Computed values

compound  space group  case  method  result
(010)-oriented As4Ga4InP surface  No. 44  6.0 Å film  DFT-PBEsol  γ_surf 0.72 J/m^2
Ag5AlAu2  No. 55  neutral Au vacancy defect (Vac_Au), 32-atom cell  DFT-HSE06  mean density of states in a window of roughly ±0.4 eV centred on EF 0.242 states/eV per atom